formula & case & method & remark & optical effective mass of the valence-band holes [m₀] & unscreened Drude plasma energy [eV] \\
\hline
BP (F-43m) with Be on 1.56% of the B sites (6.7×10²⁰ cm⁻³) & periodic array of neutral dopants, at the undoped r2SCAN lattice, no spin-orbit coupling & TASK on r2SCAN geometries & the same calculation in HSE06 missed its lab check & 0.365 & 1.59 \\
Si3Ge (P-4m2) with Tl on 2.08% of the Si sites (7.5×10²⁰ cm⁻³) & ordered alloy, periodic array of neutral dopants, site beside 2 Si and 2 Ge, at the undoped r2SCAN lattice, site symmetry mm2, no spin-orbit coupling & r2SCAN meta-GGA & the same calculation in HSE06 missed its lab check; another form is close in energy, and other methods may prefer it; the mass is rough, as the band is strongly mixed & 0.366 & 1.69 \\
InAlP2 (P-4m2) with Mg on 6.25% of the In sites (6.8×10²⁰ cm⁻³) & ordered alloy, periodic array of neutral dopants, at the undoped r2SCAN lattice, no spin-orbit coupling & HSE06 on r2SCAN geometries & this method missed its lab check & 0.645 & 1.21 \\
F-43m GaP containing 7.7×10²⁰ cm⁻³ of Cd_Ga defects (3.12% of Ga sites) & periodic dopants in the neutral charge state, lattice vectors of the r2SCAN-relaxed undoped host, spin-orbit effects omitted & HSE06 on r2SCAN geometries & this method missed its lab check & 0.463 & 1.52 \\